Calculations on polar Pca2₁ ZrO2 containing Sr on 3.12% of cation sites together with compensating O-site vacancies on 1.56% of O sites (polar-phase (111) in-plane lattice, ε_∥ = +3%, this phase in its lowest-energy epitaxial orientation, single quasirandom Zr31SrO63 supercell) with r2SCAN+rVV10 yield a cell volume normalized per cation site of 35.22 Å^3 and a mean in-plane stress (tensile positive) of 7.5 GPa.

With r2SCAN+rVV10, we obtain for polar Pca2₁ Hf0.5Zr0.5O2 containing Ca on 3.12% of cation sites together with compensating O-site vacancies on 1.56% of O sites ((001)-oriented film at 0% biaxial strain, single Zr16Hf15CaO63 special quasirandom structure) a cell volume normalized per cation site of 33.68 Å^3, a d_polar, anion average, referenced to fluorite sites of 0.275 Å and a mean in-plane stress (tensile positive) of 0.0 GPa.

With r2SCAN+rVV10, we obtain for wurtzite ZnO with Se on 8.33% of the anion sites (stress-free, Zn48O44Se4 cell) a cell volume normalized per cation site of 24.72 Å^3, a ratio of the c to the a lattice parameter of 1.614 and a ⟨u⟩ of 0.3789.

Calculations on polar orthorhombic (Pca21) ZrO2 ((011) film at +3% biaxial strain) with r2SCAN+rVV10 yield a cell volume normalized per cation site of 35.18 Å^3, a d_polar, anion average, referenced to fluorite sites of 0.248 Å and a mean in-plane stress (tensile positive) of 9.0 GPa.

Calculations on polar Pca2₁ Hf0.5Zr0.5O2 containing Gd on 6.25% of cation sites together with compensating O-site vacancies on 1.56% of O sites ((001) film, ε_xx = ε_yy = -3%, single SQS cell (Hf15Zr15Gd2O63), lowest unconstrained switching pathway found, 32 f.u. switched) with r2SCAN+rVV10 (remark: 4f levels left out) yield an average volume per cation in the transition-state structure of 32.71 Å^3 and a theoretical bandgap energy (at the transition state) of 3.91 eV.

Calculations on o-Hf0.5Zr0.5O2 (Pca2₁, polar) (-3% biaxially strained (111) film, disorder represented by a single Hf16Zr16O64 SQS, concerted polarization flip along the tetragonal pathway) with r2SCAN+rVV10 (remark: the tetragonal structure is distorted) yield an average volume per cation in the transition-state structure of 33.08 Å^3 and a theoretical bandgap energy (at the transition state) of 4.77 eV.

Calculations on monoclinic HfO2, space group P21/c, doped with yttrium (6.25% of cation sites) and containing 1.56% compensating oxygen vacancies (polar-phase (111) in-plane lattice, ε_∥ = +3%, this phase in its lowest-energy epitaxial orientation, single quasirandom Hf30Y2O63 supercell) with r2SCAN+rVV10 yield a cell volume normalized per cation site of 33.97 Å^3 and a mean in-plane stress (tensile positive) of 0.4 GPa.

Calculations on wz-GaN with a cation-site B concentration of 6.25% (fully relaxed, one Ga45B3N48 SQS, uniform switching through the layered hexagonal (P6_3/mmc) structure) with r2SCAN+rVV10 yield an average volume per cation in the transition-state structure of 22.10 Å^3, a c/a (TS) of 1.516 and a theoretical bandgap energy (at the transition state) of 2.23 eV.

With r2SCAN+rVV10, we obtain for layered hexagonal phase of AlN containing calcium at 12.5% and silicon at 12.5% of the cation sites, constrained to stay flat (unstressed, disorder represented by a single Al36Ca6Si6N48 quasirandom cell) a cell volume normalized per cation site of 20.63 Å^3 and a ratio of the c to the a lattice parameter of 1.259.

Calculations on O-substituted zinc blende AlN, 12.5% on anion sites, with 4.17% of cation sites vacant to compensate (variable-cell relaxation to zero stress, Al46N42O6 supercell) with r2SCAN+rVV10 yield a cell volume normalized per cation site of 20.68 Å^3.

With r2SCAN+rVV10, we obtain for polar orthorhombic Hf0.5Zr0.5O2 (space group 29) with a cation-site Ce fraction of 25% (zero pressure, single Hf12Zr12Ce8O64 SQS realization, uniform (no nucleation or domain walls) switching via Pbcm with through-plane O displacement past the cations) an average volume per cation in the transition-state structure of 34.69 Å^3 and a theoretical bandgap energy (at the transition state) of 2.07 eV.

With r2SCAN+rVV10, we obtain for polar orthorhombic HfO2 (space group 29) with a cation-site Si fraction of 6.25% (Hf30Si2O64 SQS (one configuration), (111) film strained biaxially by -1%, collective polarization reversal with role reversal of polar and spacer layers) (remark: another path to the same state is lower) an average volume per cation in the transition-state structure of 33.98 Å^3 and a theoretical bandgap energy (at the transition state) of 5.47 eV.